Calculations on the (101) facet of TaV5W4 (space group P4/mmm, No. 123) (9.0 Å film) with HSE06 yield a calculated band gap of 0.0 eV.
Calculations on arsenic-site germanium (Ge_As) in As2O3 (space group C2, No. 5) (1 in 12) with SevenNet-l3i5 (machine-learned potential) (remark: doubtful: it includes the strain energy of another functional's geometry) yield a substitution energy of 0.2 eV.
Calculations on arsenic-site phosphorus (P_As) in Cs2Al2As2O9 (space group P-1, No. 2) (1 in 8) with PET-OMat-S (machine-learned potential) (remark: doubtful: the cell isn't fully relaxed) yield a substitution energy of -4.0 eV.
With r²SCAN, we obtain for the (110) facet of Pd4AuZn5 (space group P4/mmm, No. 123) (8.1 Å film) a work function of 4.6 eV.
With PBEsol, we obtain for germanium-site aluminum (Al_Ge) (site 5 of 8) in Sn3Ge8Si3 (space group Cm, No. 8) (1 in 16) (remark: doubtful: it relaxed to a cell whose proportions differ from the given one's by over 8%) a density of states within about 0.4 eV of the Fermi level of 0.134 states/eV per atom.
With LDA, we obtain for Pb4SnGeBr12 (space group C2/m, No. 12) (remark: doubtful: it includes the strain energy of another functional's geometry) an energy of formation of -1.2 eV per atom.
With HISS, we obtain for the (001) facet of AuCu2 (space group I4_1/amd, No. 141) (5.7 Å film) (remark: doubtful: the k-mesh, or the interpolation on it, may be too coarse) a work function of 4.6 eV.
With MACE-MPA-0 (machine-learned potential), we obtain for a neutral vacancy on the nickel sublattice (V_Ni) in TaRhNi4 (space group F-43m, No. 216) (24-atom cell, from the pure elements) a defect formation energy of 1.3 eV.
Calculations on the (110) surface of rock-salt SrS (space group Fm-3m) (6.3 Å film) with r²SCAN yield an ionization potential of 3.9 eV.
With HSE06, we obtain for the (100) facet of Ag2ZnIn (space group I4/mmm, No. 139) (8.3 Å film) a calculated band gap of 0.0 eV.
With mBEEF, we obtain for Sb substituting for Se (site 2 of 3) in a sheet of CuNb2Se6 (1 in 18) (remark: doubtful) a work function of 5.4 eV.
Calculations on a neutral vacancy on the nickel sublattice (V_Ni) in MoPtNi4 (space group F-43m, No. 216) (24-atom cell) with r²SCAN yield a mean outward shift of the defect site's first shell of neighbours of -0.131 Å and a largest shift of a host atom of 0.155 Å.
Calculations on the (0001) surface of Li2ZnSi (space group P63/mmc) (16.3 Å film) with PBEsol yield a calculated band gap of 0.0 eV.
With LDA, we obtain for a neutral tin-on-yttrium antisite (Sn_Y) in Y4Sn3 (space group I-43d, No. 220) (28-atom cell, Y-rich) (remark: doubtful: it includes the strain energy of another functional's geometry) a defect formation energy of 3.9 eV.
Calculations on LaAgZn2 (space group Pnma, No. 62) with r²SCAN yield a calculated band gap of 0.0 eV.
With PBEsol, we obtain for V substituting for Ir in IrO2 (space group P42/mnm) (1 in 8) (remark: doubtful) a substitution energy of -4.5 eV.
Calculations on GaNbO4 (space group I41md) with HSE06 yield a calculated band gap of 3.5 eV.
Calculations on La2Ni2Zn (space group C2/m, No. 12) with optB88-vdW yield a density of states within about 0.4 eV of the Fermi level of 0.850 states/eV per atom.
Calculations on La2PdN2 (space group I4/mmm, No. 139) with HSE12s yield a calculated band gap of 0.7 eV.
Calculations on a sheet of TeSe2 (space group C2) (3 layers) with HSE06+D3 yield a mean electron mass of 0.64 electron masses.
With r²SCAN, we obtain for a neutral vacancy on the aluminum sublattice (V_Al) in ZnGa8Al2 (space group P4/mmm, No. 123) (33-atom cell, from the pure elements) (remark: doubtful) a defect formation energy of -0.2 eV.
With MS-PBEl, we obtain for zinc-site niobium (Nb_Zn) in stannite Cu2ZnSiTe4 (space group I-42m, No. 121) (1 in 4) a net spin moment of the cell of 0.940 μB and a largest spin moment on one atom of 0.743 μB.
Calculations on Hf2Ti7MnNb2N12 (space group Cm, No. 8) (close pair) with r²SCAN+rVV10 yield a density of states within about 0.4 eV of the Fermi level of 0.388 states/eV per atom, a spin polarisation near the Fermi level of -1.35 %, a net spin moment of the cell of 8.537 μB and a largest spin moment on one atom of 3.963 μB.
Calculations on a neutral vacancy on the arsenic sublattice (V_As) (site 2 of 3) in Al8P2As3Sb3 (space group Cm, No. 8) (32-atom cell) with r²SCAN yield a mean outward shift of the defect site's first shell of neighbours of -0.187 Å and a largest shift of a host atom of 0.543 Å.